DFT results

- alpha-quartz SiO2 in P3221, Zn on Si's site, charge -1, spin 1/2, about C2 symmetry, nucleus: Si with 4 O at 1.58 to 1.63 Å, 1.58 Å from the atom with the most spin, mean of 2 alike: PBEsol on HSE06 geometries N↑ − N↓ in the atom's Voronoi cell 0.002 electrons
- low-density amorphous InGaZnO₄ (4.75 g/cm³), O atom (bonded to 1 In and 2 Ga; 3.37 Å from the defect) at interstitial H (charge +1; as a hydroxyl; nearest metals Ga at 2.5 Å, Ga at 2.5 Å, Zn at 2.6 Å, In at 2.9 Å and In at 3.2 Å): r²SCAN (remark: such values missed their lab check; a learned potential made the glass; the structure isn't a minimum in HSE06) nuclear quadrupole coupling constant C_Q of ¹⁷O 5.28 MHz, quadrupolar asymmetry parameter ηQ 0.43
- hydroxyl-covered m-HfO₂(1̄11) with terminal OH at 2.3/nm², bridging OH at 2.3/nm² and H₂O at 2.3/nm², C atom (in CHO2; bonded to H and 2 O) of reacted HCOOH (split into CHO2 (on Hf) and H (on O)), surface coverage 0.76 nm⁻²: r²SCAN ΔSCF on r²SCAN+rVV10 geometries (remark: not checked against measurements; other products may be lower; less sure, as electrons probably drifted into a level that the hole pulls down) C 1s core-level shift relative to C bonded to H and 2 O in gas-phase HCOOH -2.21 eV, final-state (screening) part of the C 1s shift (relative to C bonded to H and 2 O in gaseous HCOOH) -2.01 eV
- an adlayer of Cp on Ru(10-11), 0.93 nm² cell: r²SCAN+rVV10//rev-vdW-DF2 (remark: not checked against measurements) average formation energy per adsorbate at a coverage of 1.1 nm⁻², relative to gas-phase CH₄ and H₂ 3.70 eV, average formation energy per adsorbate at a coverage of 2.2 nm⁻², relative to gas-phase CH₄ and H₂ 3.90 eV, average formation energy per adsorbate at a coverage of 3.2 nm⁻², relative to gas-phase CH₄ and H₂ 4.13 eV